First-principles data

r2SCAN+U gives FeNiZnLaO$_6$ (Cm) a 5d orbital population per La atom (occupied states) of 1.2, a La 5d-band center vs. E$_F$ (occupied states) of -3.57 eV, a 4f orbital population per La atom (occupied states) of 0.2, a La 4f-band center vs. E$_F$ (occupied states) of -2.49 eV, a 3d orbital population per Zn atom (occupied states) of 9.9 and a Zn 3d-band center vs. E$_F$ (occupied states) of -5.20 eV.

r2SCAN meta-GGA predicts that SrCaZnP$_2$ (strontium calcium zinc phosphide) (Cmc2$_1$) has a 3d orbital population per Zn atom (occupied states) of 10, a normalized first moment of the occupied Zn 3d projected density of states about the VBM of -7.38 eV, a 3p orbital population per P atom (occupied states) of 4.9 and a normalized first moment of the occupied P 3p projected density of states about the VBM of -2.01 eV.

r2SCAN meta-GGA predicts that La$_2$MnAgN (lanthanum manganese silver nitride) (P4/mmm) has a 4d orbital population per Ag atom (occupied states) of 9.7, an Ag 4d-band center vs. E$_F$ (occupied states) of -5.11 eV, a 2p orbital population per N atom (occupied states) of 4.1 and a N 2p-band center vs. E$_F$ (occupied states) of -3.97 eV.

r2SCAN meta-GGA predicts that ZnCuPtMg$_3$Y$_3$ (P$\bar{6}$) has a 4d orbital population per Y atom (occupied states) of 2.4, an Y 4d-band center vs. E$_F$ (occupied states) of -1.82 eV, a 5d orbital population per Pt atom (occupied states) of 9.1, a Pt 5d-band center vs. E$_F$ (occupied states) of -3.61 eV, a 3d orbital population per Cu atom (occupied states) of 9.8 and a Cu 3d-band center vs. E$_F$ (occupied states) of -3.12 eV.

r2SCAN meta-GGA predicts that Y2Pt4Zn5 (Fmmm) has a 4d orbital population per Y atom (occupied states) of 2.2, an Y 4d-band center vs. E$_F$ (occupied states) of -2.60 eV, a 5d orbital population per Pt atom (occupied states) of 9.2, a Pt 5d-band center vs. E$_F$ (occupied states) of -3.27 eV, a 3d orbital population per Zn atom (occupied states) of 10 and a Zn 3d-band center vs. E$_F$ (occupied states) of -7.43 eV.

r2SCAN+rVV10 predicts that K$_6$AtCl$_5$ (C2/m) has a 3p orbital population per K atom (occupied states) of 6.0, a normalized first moment of the occupied K 3p projected density of states about the VBM of -11.93 eV, a 6p orbital population per At atom (occupied states) of 5.7, a normalized first moment of the occupied At 6p projected density of states about the VBM of -0.14 eV, a 3p orbital population per Cl atom (occupied states) of 5.8 and a normalized first moment of the occupied Cl 3p projected density of states about the VBM of -1.42 eV.

r2SCAN meta-GGA predicts that Ce$_2$Ni$_3$BeSi$_4$ (cerium nickel beryllium silicide) (P$\bar{4}$m2) has a 3p orbital population per Si atom (occupied states) of 2.8 and a Si 3p-band center vs. E$_F$ (occupied states) of -3.39 eV.

r2SCAN meta-GGA gives BiSc$_4$AsTe$_2$ (P2/m) a 4s orbital population per As atom (occupied states) of 1.6, an As 4s-band center vs. E$_F$ (occupied states) of -11.54 eV, a 4p orbital population per As atom (occupied states) of 4.1, an As 4p-band center vs. E$_F$ (occupied states) of -3.48 eV, a 5s orbital population per Te atom (occupied states) of 1.7 and a Te 5s-band center vs. E$_F$ (occupied states) of -12.47 eV.

r2SCAN meta-GGA gives CrFe$_2$B$_4$ (chromium iron boride) (Immm) a 3d orbital population per Cr atom (occupied states) of 5.1, a Cr 3d-band center vs. E$_F$ (occupied states) of -2.81 eV, a 3d orbital population per Fe atom (occupied states) of 6.8, a Fe 3d-band center vs. E$_F$ (occupied states) of -2.93 eV, a 2p orbital population per B atom (occupied states) of 2.6 and a B 2p-band center vs. E$_F$ (occupied states) of -5.83 eV.

r2SCAN meta-GGA predicts that AcFeN$_3$ (actinium iron nitride) (C2/m) has a 2p orbital population per N atom (occupied states) of 3.6 and a normalized first moment of the occupied N 2p projected density of states about the VBM of -5.20 eV.

r2SCAN meta-GGA gives the Zr-Co-Ru compound Zr$_2$CoRu (Fm$\bar{3}$m) a 4d orbital population per Zr atom (occupied states) of 3.0, a Zr 4d-band center vs. E$_F$ (occupied states) of -2.57 eV, a 3d orbital population per Co atom (occupied states) of 7.8, a Co 3d-band center vs. E$_F$ (occupied states) of -2.33 eV, a 4d orbital population per Ru atom (occupied states) of 7.4 and a Ru 4d-band center vs. E$_F$ (occupied states) of -2.73 eV.

r2SCAN meta-GGA predicts that the Sc-Cu-Zn compound ScCuZn$_3$ (P2$_1$/m) has a 3d orbital population per Sc atom (occupied states) of 2.1, a Sc 3d-band center vs. E$_F$ (occupied states) of -2.00 eV, a 3d orbital population per Cu atom (occupied states) of 9.7, a Cu 3d-band center vs. E$_F$ (occupied states) of -3.69 eV, a 3d orbital population per Zn atom (occupied states) of 10 and a Zn 3d-band center vs. E$_F$ (occupied states) of -7.62 eV.

r2SCAN meta-GGA gives the Pd-Cu-Au compound Pd$_2$CuAu (R$\bar{3}$m) a 4d orbital population per Pd atom (occupied states) of 9.4, a Pd 4d-band center vs. E$_F$ (occupied states) of -2.37 eV, a 3d orbital population per Cu atom (occupied states) of 9.8, a Cu 3d-band center vs. E$_F$ (occupied states) of -2.05 eV, a 5d orbital population per Au atom (occupied states) of 9.7 and an Au 5d-band center vs. E$_F$ (occupied states) of -4.18 eV.

r2SCAN+rVV10 predicts that C$_{14}$H$_{14}$Cl$_2$FeN$_3$O$_3$ (P$\bar{1}$) has a 2p orbital population per N atom (occupied states) of 3.6, a normalized first moment of the occupied N 2p projected density of states about the VBM of -4.48 eV, a 1s orbital population per H atom (occupied states) of 0.7, a normalized first moment of the occupied H 1s projected density of states about the VBM of -5.54 eV, a 3d orbital population per Fe atom (occupied states) of 5.8 and a normalized first moment of the occupied Fe 3d projected density of states about the VBM of -4.07 eV.

r2SCAN+rVV10 gives Ba$_2$RhBiN (barium rhodium bismuth nitride) (P4/mmm) a 5p orbital population per Ba atom (occupied states) of 6.0, a Ba 5p-band center vs. E$_F$ (occupied states) of -13.53 eV, a 4d orbital population per Rh atom (occupied states) of 7.9, a Rh 4d-band center vs. E$_F$ (occupied states) of -2.23 eV, a 6s orbital population per Bi atom (occupied states) of 1.8 and a Bi 6s-band center vs. E$_F$ (occupied states) of -10.11 eV.

r2SCAN meta-GGA predicts that TlAc$_2$PuO$_8$ (thallium actinium plutonium oxide) (P2/m) has a 6s orbital population per Tl atom (occupied states) of 0.9, a normalized first moment of the occupied Tl 6s projected density of states about the VBM of -5.22 eV, a 6p orbital population per Tl atom (occupied states) of 0.6, a normalized first moment of the occupied Tl 6p projected density of states about the VBM of -2.86 eV, a 6d orbital population per Ac atom (occupied states) of 1.0 and a normalized first moment of the occupied Ac 6d projected density of states about the VBM of -2.67 eV.

r2SCAN meta-GGA gives Zr$_4$SnSi (zirconium tin silicide) (P4/mcc) a 4d orbital population per Zr atom (occupied states) of 3.1, a Zr 4d-band center vs. E$_F$ (occupied states) of -1.33 eV, a 5s orbital population per Sn atom (occupied states) of 1.3, a Sn 5s-band center vs. E$_F$ (occupied states) of -7.97 eV, a 5p orbital population per Sn atom (occupied states) of 3.0 and a Sn 5p-band center vs. E$_F$ (occupied states) of -2.87 eV.

r2SCAN meta-GGA gives BaNb3O7N (Cm) a 2p orbital population per N atom (occupied states) of 4.1 and a normalized first moment of the occupied N 2p projected density of states about the VBM of -1.18 eV.

r2SCAN meta-GGA gives AuSbOS (P2$_1$) a 2p orbital population per O atom (occupied states) of 5.0, a normalized first moment of the occupied O 2p projected density of states about the VBM of -3.66 eV, a 3p orbital population per S atom (occupied states) of 4.6 and a normalized first moment of the occupied S 3p projected density of states about the VBM of -3.13 eV.

r2SCAN meta-GGA gives Zr$_3$Co$_2$B$_2$N$_3$ (I4/mmm) a 2p orbital population per N atom (occupied states) of 4.1 and a N 2p-band center vs. E$_F$ (occupied states) of -5.37 eV.

r2SCAN meta-GGA predicts that Ca$_2$Ir$_4$ZnP$_3$ (calcium iridium zinc phosphide) (P$\bar{4}$m2) has a 5d orbital population per Ir atom (occupied states) of 8.1, an Ir 5d-band center vs. E$_F$ (occupied states) of -3.36 eV, a 3d orbital population per Zn atom (occupied states) of 9.9, a Zn 3d-band center vs. E$_F$ (occupied states) of -7.71 eV, a 3p orbital population per P atom (occupied states) of 3.7 and a P 3p-band center vs. E$_F$ (occupied states) of -5.25 eV.

r2SCAN meta-GGA gives Sr2Sc2Ge2O (I4/mmm) a 3d orbital population per Sc atom (occupied states) of 1.6, a Sc 3d-band center vs. E$_F$ (occupied states) of -2.89 eV, a 4s orbital population per Ge atom (occupied states) of 1.6, a Ge 4s-band center vs. E$_F$ (occupied states) of -8.19 eV, a 4p orbital population per Ge atom (occupied states) of 3.9 and a Ge 4p-band center vs. E$_F$ (occupied states) of -1.81 eV.

r2SCAN meta-GGA gives the Ba-Cu-Sn compound BaCuSn$_2$ (Cmmm) a 5p orbital population per Sn atom (occupied states) of 3.2 and a Sn 5p-band center vs. E$_F$ (occupied states) of -2.25 eV.

r2SCAN meta-GGA predicts that the Ba-Ni-Ag-Zn compound Ba$_2$NiAgZn$_6$ (Fm$\bar{3}$m) has a 5p orbital population per Ba atom (occupied states) of 6.0, a Ba 5p-band center vs. E$_F$ (occupied states) of -14.18 eV, a 3d orbital population per Ni atom (occupied states) of 9.1, a Ni 3d-band center vs. E$_F$ (occupied states) of -2.30 eV, a 4d orbital population per Ag atom (occupied states) of 9.8 and an Ag 4d-band center vs. E$_F$ (occupied states) of -5.47 eV.